{"formula": "CuAl2", "sg": "I4/mcm", "case": "N trapped at a vacancy of Cu", "xc": "r2SCAN+rVV10 on rescaled r2SCAN geometries", "remark": "not checked against measurements", "log₁₀(N_vac/N_host) for a trapped N fraction of 0.5 at T = 100 °C": -4.4, "log₁₀(N_vac/N_host) for a trapped N fraction of 0.5 at T = 400 °C": -2.9, "log₁₀(N_vac/N_host) for a trapped N fraction of 0.5 at T = 800 °C": -2.2}
{"formula": "cubic boron arsenide", "sg": "F4̄3m, no. 216", "case": "F substitutional on As (FAs), atoms exchanged with reservoirs of the pure elements", "xc": "rev-vdW-DF2 with HSE06 band edges", "remark": "not checked against measurements", "formation energy with the Fermi level at midgap [eV]": 1.26, "energetically most favorable charge state, Fermi level halfway between VBM and CBM [e]": 0.00}